* Al2O3 (Pbcn), (010) surface, 4.8 Å film: MACE-MPA-0 (machine-learned potential) surface energy σ 1.81 J/m² [expt.: Al2O3 (phase not stated): mean surface energy 0.9 J/m²]
* SiGe$_{3}$O$_{8}$ (#156): rigid-ion Morse (force field) atomic volume 19.8 Å^3/atom
* Ti$_{2}$SiGe (#11), substitutional Ta impurity at the Ti site (TaTi) (site 1 of 4), 1/16 substitution: PBEsol a-axis length 5.025 Å, lattice parameter b 3.639 Å, lattice parameter c 13.41 Å, average nearest-neighbor distance at the 7-coordinate dopant site 2.638 Å, ΔV$_{atom}$/V$_{atom}$ 0.179 %
* MoAlSi (#153), substitutional In impurity at the Al site (InAl), 1/9 substitution: MS2 (remark: doubtful: it includes the strain energy of another functional's geometry) substitution energy 1.60 eV
* ZrTi$_{2}$N$_{3}$ (#164), substitutional Sn impurity at the Zr site (SnZr), 1/4 substitution: PBE a-axis length 3.105 Å, lattice parameter c 7.610 Å, average nearest-neighbor distance at the 6-coordinate dopant site 2.256 Å, ΔV$_{atom}$/V$_{atom}$ 1.352 %
* PdNiBi$_{2}$ (#164): PET-OMat-S (machine-learned potential) elastic stiffness constant C$_{44}$ 40.18 GPa, ν$_{H}$ 0.340, longitudinal wave velocity of the polycrystalline aggregate 3.386 km s⁻¹, polycrystalline transverse sound velocity 1.668 km s⁻¹, elastic-constant Debye temperature T$_{D}$ 200.7 K
* GeSi5N8 (Pm), O substituting for N (site 3 of 8), 1 in 16: PBE+D3(BJ) highest spin moment of any atom 0.385 Bohr magnetons
* YAg$_{2}$ (#139), (100) face, 9.1 Å slab: LDA average nearest-neighbor distance ⟨d$_{NN}$⟩ 2.890 Å, distance between the top and bottom atomic planes of the slab 7.267 Å, shortest interatomic distance 2.866 Å
* GaInN2 (R-3m), (10-10) surface, 5.4 Å film: PBEsol surface energy σ 1.46 J/m²
* GeSi$_{2}$ (#15), (001) face, 6.5 Å slab, dangling bonds saturated with H: AM05 (remark: doubtful: it includes the strain energy of another functional's geometry) γ (relative to bulk and molecular H$_{2}$) 0.108 J/m²
* HfNiSi$_{2}$ (#31): PBE+rVV10L density of states N(E) averaged over approximately E$_{F}$ ± 0.4 eV 0.307 states/eV per atom
* CuBrI (#115), substitutional Te impurity at the Br site (TeBr), 1/8 substitution: PBE+D3(BJ) density of states N(E) averaged over approximately E$_{F}$ ± 0.4 eV 0.912 states/eV per atom